Calculations on the band of the bend of OH bonded to Si (mixed with the motion of the slab's own bonds; the 3rd highest in wavenumber of 3 such; one mode per cell) at the reacting site before the step O-H* + O-MoOCl3* → (O)2MoOCl2* + HCl (earlier: MoOCl4 binds at O-H and loses Cl as HCl) on amorphous SiO$_2$ with 4.1 OH/nm² (1.5 nm² surface cell) with PBEsol (remark: not checked against measurements; one small patch, and a learned potential made the glass; rough, from few k-points) yield an infrared band strength per cell, summed over the two in-plane axes of 100 km/mol.